First-principles data

Crystal, Space group, Functional, Rigidity modulus [GPa], Young's modulus E [GPa]
rhombohedral LiIn5P4Te2, "R3m, #160", DFT-r2SCAN, 15, 40
triclinic chromium titanium oxide Cr2Ti2O7, "P-1, #2", r2SCAN+U, 98, 254